At the r²SCAN+rVV10 + transition-state theory with a kT/h prefactor level, a regular Zn-O bond near the interface of amorphous HfO2 on amorphous In3GaZn2O8 (0.4 Å into the amorphous HfO2 from interface 2, total charge 0, reaction: Zn-O + H2 → Zn-H + H-O) (remark: one path at one site in one model; the bonds that change differ from those named; not checked against measurements) shows a log10 of the ZPE-corrected forward rate constant in s⁻¹ at 125 °C of 3.0, a log10 of the ZPE-corrected forward rate constant in s⁻¹ at 400 °C of 7.3, a log10(k_reverse [s⁻¹]) at 125 °C, incl. ZPE of 4.6 and a log10(k_reverse [s⁻¹]) at 400 °C, incl. ZPE of 8.3.
According to r²SCAN+rVV10 + transition-state theory with a kT/h prefactor, Si dangling bond back-bonded to two Si and one O near the interface of the HfO2/SiO2/Si(001) stack (0.5 Å into the Si from interface 4, the lower (001) face of Si against SiO2, total charge 0, reaction: Si• + H2 → Si-H + H) (remark: one path at one site in one model; the released atom ends up bonded, not free; the same calculation in HSE06 missed its lab check) has a log10 of the ZPE-corrected forward rate constant in s⁻¹ at 125 °C of 1.9 and a log10 of the ZPE-corrected forward rate constant in s⁻¹ at 400 °C of 6.6.
At the RPBE + transition-state theory with a kT/h prefactor level, a Ge DB backed by three O atoms near the Ge(001)/GeO2 interface (3.7 Å into the amorphous GeO2 from interface 2, total charge 0, reaction: Ge-H + HF → Ge-F + H2) (remark: one path at one site in one model; not checked against measurements) shows a log10 of the ZPE-corrected forward rate constant in s⁻¹ at 125 °C of -7.9, a log10 of the ZPE-corrected forward rate constant in s⁻¹ at 400 °C of 0.9, a log10(k_reverse [s⁻¹]) at 125 °C, incl. ZPE of -11.8 and a log10(k_reverse [s⁻¹]) at 400 °C, incl. ZPE of -1.5.
According to HSE06 + transition-state theory with a kT/h prefactor, normal O site near the interface of an amorphous SiO2 film on amorphous InGaZnO4 (model 2) (5.7 Å into the amorphous SiO2 from interface 1, total charge +1, reaction: O-H → H on another O, sought towards the channel's middle) (remark: one path at one site in one model; may include a change elsewhere in the stack; not checked against measurements) has a log10 of the ZPE-corrected forward rate constant in s⁻¹ at 125 °C of 1.4, a log10 of the ZPE-corrected forward rate constant in s⁻¹ at 400 °C of 6.3, a log10(k_reverse [s⁻¹]) at 125 °C, incl. ZPE of -0.6 and a log10(k_reverse [s⁻¹]) at 400 °C, incl. ZPE of 5.1.
According to HSE06 + transition-state theory with a kT/h prefactor, near-interface oxygen vacancy in a-Al2O3/a-InGa3Zn2O8 (2.3 Å into the amorphous InGa3Zn2O8 from interface 2, total charge +2, reaction: H in the O vacancy + H on a nearby anion → the vacancy + H2) (remark: one path at one site in one model; the H2 is bound to the site; may include a change elsewhere in the stack; more than one step, with one saddle converged; the reactants have a lower arrangement; not checked against measurements) has a log10 of the ZPE-corrected forward rate constant in s⁻¹ at 125 °C of -4.7 and a log10 of the ZPE-corrected forward rate constant in s⁻¹ at 400 °C of 2.7.
According to r²SCAN + transition-state theory with a kT/h prefactor, a regular O atom near the interface of amorphous HfO2 on amorphous InGa3Zn2O8 (0.7 Å into the amorphous InGa3Zn2O8 from interface 1, total charge +1, reaction: O-H → H on another O, sought towards the channel's middle) (remark: one path at one site in one model; not checked against measurements) has a log10 of the ZPE-corrected forward rate constant in s⁻¹ at 125 °C of 5.8, a log10 of the ZPE-corrected forward rate constant in s⁻¹ at 400 °C of 9.0, a log10(k_reverse [s⁻¹]) at 125 °C, incl. ZPE of 7.3 and a log10(k_reverse [s⁻¹]) at 400 °C, incl. ZPE of 9.8.
At the HSE06 + transition-state theory with a kT/h prefactor level, an O vacancy near the amorphous-Al2O3/bixbyite-In2O3(001) interface (4.7 Å into the bixbyite In2O3 from interface 1, total charge +1, reaction: H in the O vacancy → the vacancy + H on a nearby anion) (remark: one path at one site in one model; not checked against measurements) shows a log10 of the ZPE-corrected forward rate constant in s⁻¹ at 125 °C of -6.9, a log10 of the ZPE-corrected forward rate constant in s⁻¹ at 400 °C of 1.4, a log10(k_reverse [s⁻¹]) at 125 °C, incl. ZPE of 3.8 and a log10(k_reverse [s⁻¹]) at 400 °C, incl. ZPE of 7.8.
At the r²SCAN + transition-state theory with a kT/h prefactor level, a Ga dangling bond (backed by three N) near the interface of Si3N4 on the polar faces of GaN (0.6 Å into the GaN from interface 1, the Ga face, (0001), of GaN against Si3N4, total charge 0, reaction: Ga-H → bare Ga + H on a nearby anion) (remark: one path at one site in one model; a route with other bond changes is lower; not checked against measurements) shows a log10 of the ZPE-corrected forward rate constant in s⁻¹ at 125 °C of -18.9, a log10 of the ZPE-corrected forward rate constant in s⁻¹ at 400 °C of -5.7, a log10(k_reverse [s⁻¹]) at 125 °C, incl. ZPE of -1.3 and a log10(k_reverse [s⁻¹]) at 400 °C, incl. ZPE of 4.7.
According to r²SCAN + transition-state theory with a kT/h prefactor, a •C≡Si_3 centre near the polar-face 4H-SiC/SiO2 interface (0.8 Å into the 4H-SiC from interface 2, the C face, (000-1), of 4H-SiC against SiO2, total charge 0, reaction: among the atoms of C• + HCl, a step that breaks Cl-H and forms Si-Cl and O-H) (remark: one path at one site in one model; a more direct path may be much lower; not checked against measurements) has a log10 of the ZPE-corrected forward rate constant in s⁻¹ at 125 °C of -6.9, a log10 of the ZPE-corrected forward rate constant in s⁻¹ at 400 °C of 1.5, a log10(k_reverse [s⁻¹]) at 125 °C, incl. ZPE of 10.7 and a log10(k_reverse [s⁻¹]) at 400 °C, incl. ZPE of 11.8.
According to HSE06 + transition-state theory with a kT/h prefactor, an O vacancy near the interface of amorphous HfO2 on amorphous Al2O3 (1.9 Å into the amorphous Al2O3 from interface 1, total charge +2, reaction: H in the O vacancy + H on a nearby anion → the vacancy + H2) (remark: one path at one site in one model; not checked against measurements) has a log10 of the ZPE-corrected forward rate constant in s⁻¹ at 125 °C of 7.4 and a log10 of the ZPE-corrected forward rate constant in s⁻¹ at 400 °C of 9.9.
According to r²SCAN + transition-state theory with a kT/h prefactor, a trivalent silicon defect bonded to three oxygen atoms near the SiO2/Si(001) interface in model 2 (2.6 Å into the amorphous SiO2 from interface 1, total charge 0, reaction: Si-H + HCl → Si-Cl + H2) (remark: one path at one site in one model; not checked against measurements) has a log10 of the ZPE-corrected forward rate constant in s⁻¹ at 125 °C of -11.0, a log10 of the ZPE-corrected forward rate constant in s⁻¹ at 400 °C of -1.0, a log10(k_reverse [s⁻¹]) at 125 °C, incl. ZPE of -17.5 and a log10(k_reverse [s⁻¹]) at 400 °C, incl. ZPE of -4.9.
According to RPBE + transition-state theory with a kT/h prefactor, a regular Si-Si bond near the SiO2/strained-Si0.75Ge0.25(001) interface (lattice-matched in plane to Si) (1.6 Å into the Si0.75Ge0.25 from interface 1, total charge 0, reaction: Si-Si + H2 → Si-H + H-Si) (remark: one path at one site in one model; the reactants have a lower arrangement; not checked against measurements) has a log10 of the ZPE-corrected forward rate constant in s⁻¹ at 125 °C of -4.6 and a log10 of the ZPE-corrected forward rate constant in s⁻¹ at 400 °C of 2.8.
At the r²SCAN + transition-state theory with a kT/h prefactor level, an O vacancy near the interface of amorphous Al2O3 on amorphous InGaZnO4 (6.4 Å into the amorphous InGaZnO4 from interface 1, total charge +1, reaction: H in the O vacancy → the vacancy + H on a nearby anion) (remark: one path at one site in one model; may include a change elsewhere in the stack; not checked against measurements) shows a log10 of the ZPE-corrected forward rate constant in s⁻¹ at 125 °C of 2.6 and a log10 of the ZPE-corrected forward rate constant in s⁻¹ at 400 °C of 7.1.
According to r²SCAN+rVV10 + transition-state theory with a kT/h prefactor, a regular As-As bond near the interface of Al2O3 on As-terminated In0.5Ga0.5As(001) (1.2 Å into the In0.5Ga0.5As from interface 1, the upper As-terminated (001) face of In0.5Ga0.5As against Al2O3, total charge 0, reaction: among the atoms of As-As + H2O, a step that breaks As-Al and O-H and forms As-H) (remark: one path at one site in one model; a more direct path may be much lower; not checked against measurements) has a log10 of the ZPE-corrected forward rate constant in s⁻¹ at 125 °C of 9.6, a log10 of the ZPE-corrected forward rate constant in s⁻¹ at 400 °C of 11.2, a log10(k_reverse [s⁻¹]) at 125 °C, incl. ZPE of 1.2 and a log10(k_reverse [s⁻¹]) at 400 °C, incl. ZPE of 6.2.
At the r²SCAN + transition-state theory with a kT/h prefactor level, an N DB with two Si back bonds near the Si3N4/(001) Si interface (1.6 Å into the amorphous Si3N4 from interface 1, total charge +1, reaction: among the atoms of N-H + H on an anion, a step that breaks Si-Si, N-H and N-H and forms Si-N, Si-H and N-H) (remark: one path at one site in one model; a more direct path may be much lower; more than one step, with one saddle converged; not checked against measurements) shows a log10 of the ZPE-corrected forward rate constant in s⁻¹ at 125 °C of -29.3, a log10 of the ZPE-corrected forward rate constant in s⁻¹ at 400 °C of -11.8, a log10(k_reverse [s⁻¹]) at 125 °C, incl. ZPE of -37.7 and a log10(k_reverse [s⁻¹]) at 400 °C, incl. ZPE of -16.8.
According to HSE06 + transition-state theory with a kT/h prefactor, a Ga dangling bond back-bonded to three N atoms near the interface of SiO2 on the polar faces of GaN (0.7 Å into the GaN from interface 1, the Ga face, (0001), of GaN against SiO2, total charge 0, reaction: Ga-H + H′2 → Ga-H′ + HH′) (remark: one path at one site in one model; an end point may not be fully relaxed; more than one step, with one saddle converged; not checked against measurements) has a log10 of the ZPE-corrected forward rate constant in s⁻¹ at 125 °C of 5.1 and a log10 of the ZPE-corrected forward rate constant in s⁻¹ at 400 °C of 8.5.
According to HSE06 + transition-state theory with a kT/h prefactor, an In dangling bond (backed by two As and two O) near the interface of Al2O3 on In-terminated InAs(001) (1.0 Å into the InAs from interface 1, the upper cation-terminated (001) face of InAs against Al2O3, total charge 0, reaction: In• + H2 → In-H + H) (remark: one path at one site in one model; the released atom ends up bonded, not free; may include a change elsewhere in the stack; a carrier stays in the bands, so the reacting atoms have another charge; not checked against measurements) has a log10 of the ZPE-corrected forward rate constant in s⁻¹ at 125 °C of -8.4, a log10 of the ZPE-corrected forward rate constant in s⁻¹ at 400 °C of 0.5, a log10(k_reverse [s⁻¹]) at 125 °C, incl. ZPE of 4.0 and a log10(k_reverse [s⁻¹]) at 400 °C, incl. ZPE of 7.9.
According to HISS + transition-state theory with a kT/h prefactor, a dangling bond on an In atom bonded to two P and one O, close to the interface of In-terminated InP(001) with Al2O3 (0.5 Å into the InP from interface 1, the upper cation-terminated (001) face of InP against Al2O3, total charge 0, reaction: In• + H2 → In-H + H) (remark: one path at one site in one model; the released atom ends up bonded, not free; not checked against measurements) has a log10 of the ZPE-corrected forward rate constant in s⁻¹ at 125 °C of -1.4 and a log10 of the ZPE-corrected forward rate constant in s⁻¹ at 400 °C of 4.7.
At the r²SCAN+rVV10 + transition-state theory with a kT/h prefactor level, host Zn-O bond close to the interface of an amorphous Al2O3 film on amorphous InGaZn4O7 (0.1 Å into the amorphous InGaZn4O7 from interface 2, total charge 0, reaction: Zn-O + H2O → Zn-OH + H-O) (remark: one path at one site in one model; the bonds that change differ from those named; an end point may not be fully relaxed; more than one step, with one saddle converged; not checked against measurements) shows a log10 of the ZPE-corrected forward rate constant in s⁻¹ at 125 °C of -3.5 and a log10 of the ZPE-corrected forward rate constant in s⁻¹ at 400 °C of 3.5.
At the HISS + transition-state theory with a kT/h prefactor level, unsaturated Si bond on an Si atom bonded to one Ge, one O and one Si near the interface of HfO2/SiO2 on Si0.75Ge0.25(001) with the in-plane lattice constant of Si (0.6 Å into the Si0.75Ge0.25 from interface 1, the upper (001) face of Si0.75Ge0.25 against SiO2, total charge -1, reaction: Si-H → H in one of that atom's back bonds) (remark: one path at one site in one model; a carrier stays in the bands, so the reacting atoms have another charge; the same calculation in HSE06 missed its lab check) shows a log10 of the ZPE-corrected forward rate constant in s⁻¹ at 125 °C of -17.4 and a log10 of the ZPE-corrected forward rate constant in s⁻¹ at 400 °C of -4.8.
According to HSE06 + transition-state theory with a kT/h prefactor, a Si dangling bond (backed by three Si, a model of the Pb1 centre) near the interface of Si(001)/Si4O5N2 interface (1.0 Å into the Si from interface 2, total charge 0, reaction: Si• + H2 → Si-H + H) (remark: one path at one site in one model; the released atom ends up bonded, not free; this method missed its lab check) has a log10 of the ZPE-corrected forward rate constant in s⁻¹ at 125 °C of 2.5, a log10 of the ZPE-corrected forward rate constant in s⁻¹ at 400 °C of 7.0, a log10(k_reverse [s⁻¹]) at 125 °C, incl. ZPE of 7.8 and a log10(k_reverse [s⁻¹]) at 400 °C, incl. ZPE of 10.1.
At the HSE06 + transition-state theory with a kT/h prefactor level, an N dangling bond (backed by two Ga and one Al) near the interface of Si3N4 on the polar faces of Al0.25Ga0.75N (1.0 Å into the Al0.25Ga0.75N from interface 2, the N face, (000-1), of Al0.25Ga0.75N against Si3N4, total charge 0, reaction: N-H + H′2 → N-H′ + HH′) (remark: one path at one site in one model; an end point may not be fully relaxed; more than one step, with one saddle converged; not checked against measurements) shows a log10 of the ZPE-corrected forward rate constant in s⁻¹ at 125 °C of -6.7 and a log10 of the ZPE-corrected forward rate constant in s⁻¹ at 400 °C of 1.5.
According to HSE06 + transition-state theory with a kT/h prefactor, a Ge dangling bond with mixed back-bonding (two Si, one Ge) near SiO2-covered relaxed Si0.5Ge0.5(001) (0.5 Å into the Si0.5Ge0.5 from interface 2, total charge 0, reaction: Ge• + H2 → Ge-H + H) (remark: one path at one site in one model; the released atom ends up bonded, not free; this method missed its lab check) has a log10 of the ZPE-corrected forward rate constant in s⁻¹ at 125 °C of -4.7 and a log10 of the ZPE-corrected forward rate constant in s⁻¹ at 400 °C of 2.8.
At the r²SCAN + transition-state theory with a kT/h prefactor level, an O vacancy near the interface of the (001) face of monoclinic HfO2 on amorphous SiO2 (0.5 Å into the monoclinic HfO2 from interface 2, total charge +1, reaction: H in the O vacancy → the vacancy + H on a nearby anion) (remark: one path at one site in one model; not checked against measurements) shows a log10 of the ZPE-corrected forward rate constant in s⁻¹ at 125 °C of -17.9, a log10 of the ZPE-corrected forward rate constant in s⁻¹ at 400 °C of -5.1, a log10(k_reverse [s⁻¹]) at 125 °C, incl. ZPE of 10.3 and a log10(k_reverse [s⁻¹]) at 400 °C, incl. ZPE of 11.6.